Computed values

* LiFeMo₂O₈ in No. 2: r2SCAN+U elastic constant C45 -2.6 GPa, elastic constant C46 -3.9 GPa, elastic constant C56 1.6 GPa
* C39H32CuIOP2 in P1: r2SCAN+rVV10 Cu 3d electron count per atom (filled states) 9.8, VBM-referenced center of mass of the occupied Cu 3d partial DOS -1.55 eV, H 1s electron count per atom (filled states) 0.7, VBM-referenced center of mass of the occupied H 1s partial DOS -6.29 eV, C 2p electron count per atom (filled states) 2.8, VBM-referenced center of mass of the occupied C 2p partial DOS -5.36 eV
* Y₃SbS₂ in No. 164: r2SCAN mean Bader charge on yttrium atoms 1.72 e, mean Bader charge on antimony atoms -1.75 e, mean Bader charge on sulfur atoms -1.71 e
* ZnZrTe2 in Amm2: r2SCAN ε″ (interband, 3 eV) 13, ε″ (interband, 5 eV) 10
* Mg₄PtZn in No. 216: r2SCAN (remark: metallic, and in good metals electrons carry most of the heat) B/G ratio 2.10, longitudinal wave speed cL 4.14 km s⁻¹, transverse sound velocity 2.24 km s⁻¹, average elastic wave velocity vm 2.50 km s⁻¹, Debye temperature 279 K, minimum phonon thermal conductivity 0.68 W/(m K)
* Rb₂Cd₃Cl₈ in No. 12: r2SCAN+rVV10 energy spacing of the two uppermost valence bands 0.07 eV
* Sc₈PdAg₂ in No. 12: r2SCAN formation energy from the elements -0.2 eV atom⁻¹
* TaNiPtCu in No. 119: r2SCAN Fermi-level density of states 0.46 per eV per atom
* Ho₂ZnS₄ in No. 62: r2SCAN (remark: 4f levels left out) first-order pressure coefficient of the electronic gap -24.0 meV/GPa, theoretical band gap volume deformation potential 1.75 eV, theoretical volume deformation potential of the minimum direct band gap 1.75 eV, bulk modulus 72.9 GPa
* Na₃NpO₄ in No. 69: r2SCAN+U Np 6d electron count per atom (filled states) 1.7, VBM-referenced center of mass of the occupied Np 6d partial DOS -3.80 eV, Np 5f electron count per atom (filled states) 3.7, VBM-referenced center of mass of the occupied Np 5f partial DOS -1.57 eV, O 2p electron count per atom (filled states) 4.8, VBM-referenced center of mass of the occupied O 2p partial DOS -2.86 eV
* Pt₄Cu₃Al₂ in No. 164: r2SCAN plasma energy 5.73 eV, √⟨v_F²⟩ 9.17 ×10⁵ m/s, λ × ρ0 14.1 ×10⁻¹⁶ Ω m², ħω_p,min 3.98 eV, maximum plasma frequency 6.43 eV, ρλ product along the best axis 11.4 ×10⁻¹⁶ Ω m²
* HfMnB₄ in No. 191: r2SCAN Hf-5d N(EF) per eV per Hf atom 0.16, Mn-3d N(EF) per eV per Mn atom 0.33, B-2p N(EF) per eV per B atom 0.054
* tetragonal Mn₃Ge: r2SCAN net spin moment 0.3 Bohr magnetons per atom [lab value: saturation moment per atom 0.23 μB (D0_22, 298 K, composition Mn3.4Ge)]
* Sr₂Au₄Zn₃Si in No. 115: r2SCAN real part of the dielectric function at 633 nm -12, imaginary part of the relative permittivity at 633 nm 22
* RbAgOsBr6 in C2: r2SCAN+rVV10 volume 34 Å³/atom
* Co₇Ge₄ in No. 187: r2SCAN net spin moment 0.0 Bohr magnetons per atom
* Tl₂CuGeCl₅ in No. 36: r2SCAN+rVV10 dNN(Cu–Cl) 2.22 Å, dNN(Ge–Cl) 2.37 Å, dNN(Tl–Cl) 3.09 Å
* Cs₃TbEr₂Se₆ in No. 12: r2SCAN+rVV10 shifted to the HSE06 gap index of refraction at 589 nm for light polarized perpendicular to the ab-plane 2.36, refractive index at 589 nm for light polarized along b 2.45, refractive index for 589 nm light polarised parallel to the a-axis 2.45
* HfCuAuIn in No. 216: r2SCAN formation energy from the elements -0.3 eV atom⁻¹
* TaW₄Ir₅ in No. 123: r2SCAN volume 15 Å³/atom
* AgGaSeS in I212121: r2SCAN modulus of rigidity (G) 16.8 GPa, E 46.1 GPa, Poisson's ratio 0.37, ρ 5.19 g/cc, bulk modulus 60.4 GPa, universal anisotropy index A^U 0.90
* Y₈PtP₃Te₄ in No. 166: r2SCAN+rVV10 formation energy from the elements -1.7 eV atom⁻¹
* C₈H₁₆HgN₆S₂ in No. 15: r2SCAN+rVV10 shifted to the HSE06 gap threshold energy for direct absorption of 1 per micrometer 4.79 eV, theoretical absorption onset relative to the band gap 0.01 eV, threshold energy for direct absorption of 10 per micrometer 5.02 eV, linear absorption coefficient (direct transitions, 589 nm) 0.00 per μm, ideal solar conversion efficiency of a 0.5 micron thick PV cell without phonon-assisted absorption 0.0 %
* C₃H₉BF₃P in No. 11: HSE06 theoretical bandgap energy 7.8 eV